{"formula": "N1 Nb1 Si1 V1", "sg": "#160", "case": "pressurized to 3 GPa", "xc": "PBEsol", "volume [Å³/atom]": 12.2}